Calculated properties

- MoP2 (molybdenum diphosphide) (Cmc2_1), indium atom occupying a molybdenum lattice site, x_In = 12.5%: LDA density of states within about 0.4 eV of the Fermi level 0.268 states/eV per atom
- PtAg8 (I4/mmm), Pd substituting for Ag (next to 10 Ag and 2 Pt), 1 in 24: r²SCAN density of states within about 0.4 eV of the Fermi level 0.259 states/eV per atom
- ordered WGe0.2Si1.8 (I4mm), niobium atom occupying a tungsten lattice site (site 1 of 5), x_Nb = 10%: r²SCAN density of states within about 0.4 eV of the Fermi level 0.163 states/eV per atom
- Ir3RhAl4 (I4/mmm), Zn substituting for Al, 1 in 16: r2SCAN+SOC density of states within about 0.4 eV of the Fermi level 0.223 states/eV per atom